GaTe, sheet, isotropic in-plane strain of +2% | PBE | calculated smallest direct gap 1.597 eV